Computed values

An ordered monolayer of the carboxylic acid C12H25NO2 (R-COOH → RCOO* + H*, R = 11-aminoundecyl, H* on a surface anion) on adsorbate-free monoclinic HfO2(001) surface (grafting density 2.53 molecules/nm², 2 per simulation cell) was studied in rev-vdW-DF2 (remark: this kind of calculation missed its lab check; such tilts were far too large; includes a rearrangement of the surface), where its mean tilt of the tails from the surface normal equals 62.5 degrees.